Calculated properties

Compound; Symmetry; Case; Method; Remark; Result
La6SnP2Se3; P-1; -; r2SCAN meta-GGA; -; "a 4.371 Å; b-axis length 8.771 Å; unit-cell edge length c 9.786 Å"
tetragonal Zr2N2O; I4/mmm; -; r2SCAN meta-GGA; -; atomic volume 17.8 Å³/atom
hexagonal intermetallic Y6FeIn2; P-62m; V_In⁰ center, vs. pure elements, 27 atoms/cell; HSE06 hybrid DFT; doubtful: it includes the strain energy of another functional's geometry; ΔE_f 3.00 eV
Sr2PtI; P21/m; -; MACE-MPA-0 (machine-learned potential); without LO-TO splitting; maximum zone-center phonon frequency (no LO-TO splitting) 128 1/cm
orthorhombic barium hafnium selenide BaHfSe3; Cmcm; -; DFT (PBEsol); without LO-TO splitting; maximum zone-center phonon frequency (no LO-TO splitting) 232 1/cm
cubic Mn2FeGa; -; (110) facet, t_film = 4.0 Å; r2SCAN meta-GGA; -; net magnetic moment μ 2.42 μ_B/atom
orthorhombic intermetallic Nb6Mn5Ru; Immm; (001) facet, t_film = 12.9 Å; HISS; -; calculated energy gap 0.00 eV
triclinic niobium tungsten molybdenum selenide Nb2WMoSe8; P1; V_Se⁰ center (site 5 of 8), 24 atoms per supercell; r²SCAN+rVV10; doubtful: the average over energy may be far from the value at the Fermi level itself, and can even change the other way; mean density of states in a window of roughly ±0.4 eV centred on E_F 0.337 states/eV per atom
monoclinic Ag2CdSiS3Te; Cm; -; TM; -; hole conductivity effective mass (directional harmonic mean) 0.847 mₑ
hexagonal neptunium chloride NpCl3; P63/m; (0001) facet, t_film = 10.5 Å; DFT (PBEsol); -; E_vac − E_CBM 4.18 eV
hexagonal magnesium iridium rhodium germanide Mg4IrRhGe2; P-6m2; (11-20) facet, t_film = 4.3 Å; PET-OMat-S (machine-learned potential); -; specific surface energy 0.98 J m⁻²
Sr4FeSbO8; Cmmm; neutral O vacancy (next to 1 Fe), 28-atom cell; HSE12; not the ground state; "calculated gap between the highest occupied and lowest unoccupied levels 1.388 eV; net μ_spin per cell 8 Bohr magnetons; maximum local spin moment 3.948 Bohr magnetons"
TiTaO4; P21/c; (010) surface, 9.4 Å film; HSE06 hybrid DFT; -; calculated energy gap 1.73 eV
orthorhombic CaTiO3; Pnma; Sc_Ti center, 1 of 8 replaced; HSE06 hybrid DFT; doubtful: it includes the strain energy of another functional's geometry; ΔE_sub 2.86 eV
orthorhombic intermetallic Zr5FePt2; Pbam; -; r²SCAN+rVV10; -; ΔE_f -0.58 eV atom⁻¹
Sn3Ge3Se3STe2; Cm; -; PET-OMat-S (machine-learned potential); -; compression modulus 31 GPa
Ba2HfSe4; P21/m; Lu substituting for Hf, 1 in 4; r2SCAN meta-GGA; doubtful; ΔE_sub 0.94 eV
TaGeTe4; Cmc21; -; r²SCAN+D3(BJ); -; atomic volume 28.1 Å³/atom
monoclinic intermetallic Pd5Au2Zn2; C2/m; -; r²SCAN+SOC; -; mean density of states in a window of roughly ±0.2 eV centred on E_F 0.398 states/eV per atom
trigonal intermetallic TiNiAl2; P3m1; (11-20) facet, t_film = 7.0 Å; HISS; -; calculated energy gap 0.00 eV
ScFe4As2; P42/mnm; (100) surface, 6.9 Å film; r2SCAN meta-GGA; doubtful; WF 4.49 eV
Ga4AlSb5; F222; Ge substituting for Sb (site 3 of 3), 1 in 15; DFT (PBEsol); -; ΔE_sub 0.14 eV
monoclinic lithium osmium oxide Li3OsO4; C2/m; (010) facet, t_film = 4.3 Å; N12; not the ground state; net magnetic moment μ 0.21 μ_B/atom
monoclinic intermetallic Ta2Nb7; C2/m; (010) facet, t_film = 7.0 Å; HSE06 hybrid DFT; -; calculated energy gap 0.00 eV